TiWN₂ [P3m1], V_N (q = 0) center (next to 4 W), 32-atom cell, μ_i = μ_i(pure element); HSE06 (remark: doubtful: it includes the strain energy of another functional's geometry); energy of formation: 0.95 eV
Hf₂TiMo₃N₆ [P1], Ti_Mo (q = 0) center (site 2 of 3), 36-atom cell, μ_i = μ_i(pure element); r2SCAN; energy of formation: -2.25 eV
MgScPt₄Si₂ [Amm2], Sc_Pt (q = 0) center (site 1 of 2), 24-atom cell, μ_i = μ_i(pure element); HSE06 (remark: doubtful: it includes the strain energy of another functional's geometry); energy of formation: 1.34 eV
Mg₂Sn₂GeO₈ [C2/m], V_O (q = 0) center (next to 1 Ge), 26-atom cell, μ_i = μ_i(pure element); MACE-MPA-0 (machine-learned potential); energy of formation: 4.62 eV